{"compound": "La3SbO3", "space_group": "No. 12", "method": "r2SCAN", "electron DOS mass mde [m_e]": 2.2, "conduction-band effective DOS at room temperature [cm⁻³]": 8.4e+19, "energy separation between the two lowest conduction bands [eV]": 0.02, "mh [m_e]": 0.41, "DOS effective mass m*_DOS (holes) [m_e]": 1.7, "hole effective density of states (Nv) at room temperature [cm⁻³]": 5.4e+19}
{"compound": "LaPt2In5", "space_group": "No. 71", "method": "r2SCAN", "perceptual lightness L*": 82, "color coordinate a*": 1, "color parameter b*": 1, "chroma C*": 1}
{"compound": "Pd9PtGa2", "space_group": "No. 123", "method": "r2SCAN", "R(450 nm) [%]": 59, "R(550 nm) [%]": 63, "R(633 nm) [%]": 67, "R(650 nm) [%]": 68}
{"compound": "K3In4Br8", "space_group": "No. 12", "method": "r2SCAN+rVV10", "splitting between the top valence band and the next same-spin band [eV]": 0.32}
{"compound": "BaSr2Bi2", "space_group": "No. 164", "method": "r2SCAN+rVV10", "calculated smallest direct band-gap energy Eg,dir [eV]": 1.33, "calculated band gap including spin-orbit coupling [eV]": 1.03}
{"compound": "Fr3Rb2(O2)4", "space_group": "No. 12", "method": "r2SCAN+rVV10", "ħω_p [eV]": 0.47, "rms Fermi velocity ⟨v_F²⟩^(1/2) [×10⁵ m/s]": 0.55, "ρ0 × λ [×10⁻¹⁶ Ω m²]": 135, "plasma frequency along the direction where it is lowest [eV]": 0.23, "largest intraband plasma frequency [eV]": 0.71, "best-axis ρλ [×10⁻¹⁶ Ω m²]": 62.5}
{"compound": "Cu2SbAs", "space_group": "Amm2", "method": "r2SCAN", "R(450 nm) [%]": 55, "R(550 nm) [%]": 63, "R(633 nm) [%]": 63, "R(650 nm) [%]": 64}
{"compound": "Ca3La3Pt4", "space_group": "No. 38", "method": "r2SCAN", "R(450 nm) [%]": 39, "R(550 nm) [%]": 42, "R(633 nm) [%]": 52, "R(650 nm) [%]": 55}
{"compound": "Ba4RhO6", "space_group": "I4/mmm", "method": "r2SCAN", "atomic volume [A^3/atom]": 17.5}
{"compound": "parageorgbokiite (Cu5O2(SeO3)2Cl2)", "method": "r2SCAN", "shear modulus G [GPa]": 21.7, "Young's modulus [GPa]": 54.7, "Poisson's ratio": 0.26, "volumetric mass density [g/cm³]": 4.62, "bulk modulus −V(∂P/∂V) [GPa]": 34.0, "elastic anisotropy index Aᵁ": 2.4}
{"compound": "Eu3Ga8", "space_group": "No. 71", "method": "r2SCAN", "R(450 nm) [%]": 52, "R(550 nm) [%]": 54, "R(633 nm) [%]": 54, "R(650 nm) [%]": 54}
{"compound": "ordered Hf0.8Ti0.2Rh", "space_group": "No. 123", "method": "r2SCAN", "atomic volume [A^3/atom]": 16.7}
{"compound": "Mo8Fe", "space_group": "I4/mmm", "method": "r2SCAN", "average Mo Bader charge [e]": 0.01, "average Fe Bader charge [e]": -0.07}
{"compound": "RaPb5S6", "space_group": "C2/m", "method": "r2SCAN+rVV10 shifted to the HSE06 gap", "calculated absorption edge offset above Eg [eV]": 0.24, "direct-transition absorption onset at α = 10 × 10⁴ cm⁻¹ [eV]": 2.29, "direct absorption coefficient at 589 nm [per μm]": 5.4, "theoretical maximum power conversion efficiency of a 0.5 μm thick solar cell from direct absorption [%]": 23.7}
{"compound": "Sc2Mg2Pd3", "space_group": "No. 166", "method": "r2SCAN", "principal component of the electric field gradient at the scandium site [×10²¹ V/m²]": 3.70, "scandium electric field gradient (EFG) asymmetry parameter": 0.00, "modulus of the scandium nuclear quadrupole coupling e²Qq/h [MHz]": 19.7, "Sc NQR frequency ν_NQR (highest line) [MHz]": 4.22, "principal component of the electric field gradient at the magnesium site [×10²¹ V/m²]": -1.59, "magnesium electric field gradient (EFG) asymmetry parameter": 0.00}
{"compound": "Nb4FeRu5", "space_group": "No. 12", "method": "r2SCAN", "single-crystal elastic constant C11 [GPa]": 357, "single-crystal elastic constant C12 [GPa]": 156, "single-crystal elastic constant C13 [GPa]": 169, "single-crystal elastic constant C22 [GPa]": 356, "single-crystal elastic constant C23 [GPa]": 200, "single-crystal elastic constant C33 [GPa]": 361}